Simulation summary

Na₂CuSbS₄ in I4̄2m, no. 121 was studied in DFT-r2SCAN, where its V/N equals 24.3 Å³ per atom.